First-principles data

formula	symmetry	functional	atomic volume [Å³/atom]
TiW2Au	P4/nmm	r2SCAN	16.1
Be2AsBr	I-42d	r2SCAN	18.7
SrCaCuH5	Ama2	r²SCAN+rVV10	12.5
calcium pernitride	I4/mmm	r2SCAN	12.8